First-principles data

| crystal | space group | system | theory | mean outward shift of the defect site's first shell of neighbours [Å] | largest shift of a host atom [Å] |
|---|---|---|---|---|---|
| CaMg3O8 | R-3 | neutral Mg vacancy, 24-atom cell | LDA | 0.143 | 0.407 |
| In4SbP3 | #215 | neutral P_Sb, supercell size: 32 atoms | r²SCAN | -0.183 | 0.183 |
| GeSi4C | #156 | neutral V_Ge, supercell size: 24 atoms | r²SCAN | 0.235 | 0.418 |
| MgGeO3 | #12 | neutral V_Mg, supercell size: 30 atoms | GGA-PBE | 0.145 | 0.287 |
| Al3CuPt | #156 | neutral V_Al (next to 6 Al, 3 Cu and 2 Pt), +2% biaxial strain in the (0001) plane, 45-atom supercell | GGA-PBE | -0.032 | 0.156 |
| alpha-V2O5 | - | neutral v_V, supercell size: 28 atoms | PBE+D3(BJ) | -0.012 | 0.963 |
| NbO | Pm-3m | neutral O vacancy, 24-atom cell | r²SCAN | -0.093 | 0.093 |
| Si4Ge3Sn | P3m1 | neutral Ge vacancy (next to 4 Ge), 32-atom cell | GGA-PBEsol | -0.214 | 0.323 |
| GeSi4 | #160 | neutral V_Ge (site 2 of 2), supercell size: 30 atoms | GGA-PBEsol | -0.390 | 0.662 |
| GaInN2 | #115 | neutral V_In, supercell size: 32 atoms | GGA-PBE | 0.137 | 0.153 |
| W2S3Se | P3m1 | neutral W vacancy (next to 3 S and 3 Se), 24-atom cell | PBE+D3(BJ) | -0.041 | 0.119 |
| Ni3Cs2Se4 | #69 | neutral Ni_Se, supercell size: 36 atoms | GGA-PBE | 0.119 | 0.123 |